Within ωB97M-V/C-PCM//B3LYP-D4, F⁻-induced Si–Ge bond scission in the SiGe model cluster SiF3-Ge(SiH3)3 in water (3 additional explicit water molecules, 1 M etchant, associative mechanism) (remark: this method missed its lab check; no saddle was found, so a constrained structure stands in for it) is found to have a ΔG of TS1 for Si-F bond formation at 25 °C with respect to the separate reactants of 36.2 kJ/mol.
Within harmonic transition-state theory on rev-vdW-DF2, the Ir(CH2CHCH2)2* + H* → Ir(CH2CHCH2)* + CH3CHCH2* step on the (100) surface of Ir (remark: this method missed its lab check on barriers; only an estimate, as no saddle converged) is found to have a log10 of the forward rate constant in s⁻¹ at 200 °C, per site at unit coverages of -1.4, a log10 of the forward rate constant in s⁻¹ at 300 °C, per site at unit coverages of 1.1, a log10 of the forward rate constant in s⁻¹ at 400 °C, per site at unit coverages of 3.0 and a 300 °C reverse rate constant per site at unit coverages, log10(k/s⁻¹) of 4.5.
Within r2SCAN+rVV10 with HSE06 band edges, Ge on Cd's site in Mg3CdTe4 (space group P-43m) (an ordered alloy) is found to have a zero-phonon line for electron capture in charge state +1 of 1.68 eV, a Franck–Condon relaxation energy on electron trapping by the +1 charge state of 0.30 eV, a mean energy of the phonons coupled to electron capture by a center of charge +1 of 23 meV, a Huang–Rhys factor (lower bound) for electron capture in the +1 charge state of 12.8, a classical nonradiative multiphonon (NMP) barrier for electron capture in charge state +1 of 1.59 eV and a full width at half maximum of the emission band at 300 K for electron capture at charge +1 of 0.30 eV.
The reaction Cd* + F* + Ga(NMe2)3(g) → Cd(NMe2)* + GaF(NMe2)2(g) at a top Cd atom (originally bonded to 7 F) on (111) CdF2 surface (surface area of 1.50 nm² per cell) was studied in ωB97M-V//r2SCAN+rVV10 (remark: not checked against measurements; a state may be metastable), where its energy of reaction for ligand uptake equals 0.35 eV.
The sulfur-titanium pair (SC–TiSi) in 4H-SiC (space group P63mc, hexagonal) (global-minimum configuration found for each charge state) was studied in DD-r2SCAN (remark: not checked against measurements), where its lowest principal value of the defect elastic dipole, q = +1, Fermi energy at the valence-band maximum (expansion positive) equals 8.0 eV, its elastic dipole P_mid (intermediate eigenvalue, positive for outward expansion of the crystal), charge +1, EF = VBM equals 27.6 eV and its most positive principal value of the elastic dipole tensor for charge state +1, Fermi level pinned at the VBM (positive for an expansive defect) equals 29.5 eV.
One impact of a neutral 25 eV Ar atom on bare Si0.5Ge0.5(100), with buckled dimers (p(2×2)) (incident along the normal, aimed at a point 0.1 Å from the highest atom, which is Ge, on a line that passes 0.09 Å from Ge at the top and 1.84 Å from Ge 1.7 Å below the top, slab at 0 K) was studied in PBEsol on r2SCAN geometries (remark: not checked against measurements; a longer run might end differently; one trajectory, not a mean), where its E_final − E_initial (relaxed slab + outgoing species at rest vs. untouched slab + free projectile) equals 2.88 eV.
The beryllium-selenium pair (BeIn–SeP) in zinc blende InP (space group F-43m, cubic) (C3v-symmetric defect, net charge 0) was studied in DFT-r2SCAN, where its average distance between the defect Be and its 3 neighbouring P atoms in a supercell of 64 lattice sites sampled at a single k-point equals 2.233 Å and its total spin magnetic moment equals 0 μB.
Within DFT-HSE06, the carbon-sodium pair (C_Si–Na_i) in α-quartz SiO2 (space group P3221, trigonal) (global-minimum configuration found for each charge state) (remark: the pair may not be bound; the supercell may bias an open shell's anisotropy; not checked against measurements) is found to have a sensitivity of the defect formation energy to biaxial tensile strain in the (001) plane, charge state +2, electron chemical potential at the VBM of 6 meV/%, a rate of change of the formation energy with uniaxial-stress tensile strain along [100], q = +2, Fermi energy at the valence band edge, lowest value over orientations of -47 meV/% and a max. dE_f/dε over orientations (uniaxial stress ∥ [100], tensile ε > 0, q = +2, EF = E_VBM) of 76 meV/%.